Within DFT (r2SCAN), LuB2C [Pbam] is found to have an enthalpy of formation of -0.7 eV per atom.